{"formula": "t-HfO2:Pr (P42/nmc) with 18.8% Pr on the cation sublattice and 4.69% charge-compensating V_O on the O sublattice", "case": "cell and ions relaxed to zero stress, single Hf26Pr6O61 SQS cell", "xc": "r2SCAN+rVV10", "remark": "the tetragonal cell is distorted, and is tetragonal only on average; nearer to cubic than to tetragonal", "average QTAIM atomic charge of Pr [e]": 2.23, "average QTAIM atomic charge of Hf [e]": 2.72, "average QTAIM atomic charge of O [e]": -1.38}